Simulation summary

formula	case	functional	remark	bond dissociation energy at 0 K [eV]
the gas-phase dissociation SiHF → SiF + H	-	PBE0-D3(BJ)//ωB97X-D3(BJ)	not checked against measurements	2.98
the gas-phase dissociation C2F3Cl → C2F3 + Cl	parent molecule: chlorotrifluoroethylene	PBE0-D3(BJ)//ωB97X-D3(BJ)	not checked against measurements	4.14
gas-phase dissociation MoO(Me-amd) → Mo(Me-amd) + O	Me-amd: N,N'-dimethylacetamidinato	CCSD(T)//ωB97X-D3(BJ)	not checked against measurements; some of this molecule's thresholds have a large triples correction	7.28
gas-phase dissociation TaCl4(OPh) → TaCl4 + OPh	-	B2GP-PLYP-D3(BJ)//ωB97X-D3(BJ)	not checked against measurements; spin-contaminated	3.68
gas-phase dissociation InMe2(vinyl) → InMe(vinyl) + CH3	-	CCSD(T)//ωB97X-D3(BJ)	not checked against measurements	2.74
gas-phase dissociation Ti(OtBu)3 → Ti(OtBu)2 + OtBu	-	r²SCAN-D4//ωB97X-D3(BJ)	not checked against measurements	4.72
dissociation of MoO2Cl2(OH2) into MoO2Cl(OH2) and Cl in the gas phase	-	PBE0-D3(BJ)//ωB97X-D3(BJ)	not checked against measurements	3.53
gas-phase dissociation MoCl2(NMe2) → MoCl2 + NMe2	-	PBE0-D3(BJ)//ωB97X-D3(BJ)	not checked against measurements	3.32
the gas-phase dissociation LaCl2(OMe) → LaCl(OMe) + Cl	-	ωB97M-V//ωB97X-D3(BJ)	not checked against measurements	5.41
gas-phase dissociation AlMe(Me-amd) → Al(Me-amd) + CH3	Me-amd: N,N'-dimethylacetamidinato	ωB97M-V//ωB97X-D3(BJ)	not checked against measurements	1.91
the gas-phase dissociation SiBr(OMe)2 → Si(OMe)2 + Br	-	B2GP-PLYP-D3(BJ)//ωB97X-D3(BJ)	not checked against measurements	2.06
the gas-phase dissociation GaH(NMe2) → Ga(NMe2) + H	-	ωB97M-V//ωB97X-D3(BJ)	not checked against measurements	1.27
gas-phase dissociation SnMe(NMe2) → SnMe + NMe2	-	r²SCAN-D4//ωB97X-D3(BJ)	not checked against measurements	2.57
gas-phase dissociation AlBr3(NCMe) → AlBr2(NCMe) + Br	NCMe: acetonitrile	PBE0-D3(BJ)//ωB97X-D3(BJ)	not checked against measurements	4.42
gas-phase dissociation AlCl2(OEt) → AlCl(OEt) + Cl	-	ωB97M-V//ωB97X-D3(BJ)	not checked against measurements	5.12
gas-phase dissociation GaH(OMe)2 → GaH(OMe) + OCH3	-	PBE0-D3(BJ)//ωB97X-D3(BJ)	not checked against measurements	3.63
gas-phase dissociation SiEtF2 → SiF2 + C2H5	-	CCSD(T)//ωB97X-D3(BJ)	not checked against measurements	1.60
gas-phase dissociation IrCp(NCMe) → IrCp + MeCN	NCMe: acetonitrile	PBE0-D3(BJ)//ωB97X-D3(BJ)	not checked against measurements	1.91
the gas-phase dissociation Mg(NH2)(OtBu) → Mg(OtBu) + NH2	-	r²SCAN-D4//ωB97X-D3(BJ)	not checked against measurements	3.29
dissociation of FeCl2(CO)3 into FeCl(CO)3 and Cl in the gas phase	-	r²SCAN-D4//ωB97X-D3(BJ)	not checked against measurements; a ground state's spin is unsure	1.97
dissociation of TaF3(NH2) into TaF2(NH2) and F in the gas phase	-	PBE0-D3(BJ)//ωB97X-D3(BJ)	not checked against measurements	5.79
dissociation of TaI4 into TaI3 and I in the gas phase	-	B2GP-PLYP-D3(BJ)//ωB97X-D3(BJ)	not checked against measurements; includes a large, rough spin-orbit shift; a ground state's spin is unsure	3.42
gas-phase dissociation Ir(MeCp)(C2H4)2 → Ir(C2H4)2 + MeCp	-	r²SCAN-D4//ωB97X-D3(BJ)	not checked against measurements	3.55
gas-phase dissociation LaCl2(NMe2) → LaCl(NMe2) + Cl	-	B2GP-PLYP-D3(BJ)//ωB97X-D3(BJ)	not checked against measurements	5.36
gas-phase dissociation ZrF2(NMe2) → ZrF(NMe2) + F	-	B2GP-PLYP-D3(BJ)//ωB97X-D3(BJ)	not checked against measurements; a ground state's spin is unsure	7.05
the gas-phase dissociation MnBr(CO)2 → MnBr(CO) + CO	-	ωB97M-V//ωB97X-D3(BJ)	not checked against measurements	0.62
dissociation of TeBr(NH2) into Te(NH2) and Br in the gas phase	-	B2GP-PLYP-D3(BJ)//ωB97X-D3(BJ)	not checked against measurements	2.25
gas-phase dissociation RuCpCl(CO)2 → RuCp(CO)2 + Cl	-	ωB97M-V//ωB97X-D3(BJ)	not checked against measurements	3.38
the gas-phase dissociation WOCl4 → WCl4 + O	-	ωB97M-V//ωB97X-D3(BJ)	not checked against measurements; unsure, as CCSD(T) disagrees	5.82
bond scission in a free Rh(CO)(NH3) molecule to form Rh(NH3) and CO	-	ωB97M-V//ωB97X-D3(BJ)	not checked against measurements; unsure, as CCSD(T) disagrees	2.36
gas-phase dissociation HfF(NMe2)2 → Hf(NMe2)2 + F	-	PBE0-D3(BJ)//ωB97X-D3(BJ)	not checked against measurements	6.74
dissociation of TiCl3(OH) into TiCl2(OH) and Cl in the gas phase	-	r²SCAN-D4//ωB97X-D3(BJ)	not checked against measurements	4.23